N on O's site next to interstitial F in bixbyite In2O3 in Ia-3 (charge -1, spin 1/2, about C1 symmetry, nucleus: In with 5 O at 2.14 to 2.29 Å and 1 N at 2.18 Å, 2.18 Å from the atom with the most spin) was studied in HSE06 hybrid DFT (remark: a lower, rearranged state exists; the isotropic part lacks core polarization), where its ¹¹⁵In isotropic hyperfine constant equals -164 MHz and its anisotropic ¹¹⁵In hyperfine interaction constant b (A∥ = a + 2b) equals -3.44 MHz. Within PBEsol on HSE06 geometries, a vacancy of In next to interstitial H in InGaZnO4 in P2/m (Ga and Zn ordered in rows, charge -1, spin 1/2, on the In site with 6 O at a mean 2.19 Å, about Cs symmetry, nucleus: In with 6 O at 2.10 to 2.27 Å, 2.23 Å from the atom with the most spin, mean of 2 alike) (remark: the isotropic part lacks core polarization) is found to have a ¹¹⁵In isotropic hyperfine constant of -84.1 MHz and an anisotropic ¹¹⁵In hyperfine interaction constant b (A∥ = a + 2b) of -1.57 MHz.